* amorphous SiO2 with 4.1 OH per nm², O atom (in C2H7OSi; bonded to H and Si; accepting an H bond from O) of the adsorbed product of the step O-SiMe2(NMe2)* + H2O → O-SiMe2(OH)* + HNMe2 (earlier: SiMe2(NMe2)2 binds at O-H and loses NMe2 as HNMe2), coverage 0.69 per nm²: r2SCAN+rVV10 (remark: one small patch, and a learned potential made the glass; the surface is metastable, as it has a lower form; the product may have lower forms) bond length O-H 0.96 Å, bond length O-Si 1.67 Å, hydrogen-bond length from H to its acceptor (accepted from O) 1.67 Å, height above the adsorbate-free surface's top heavy atom -0.6 Å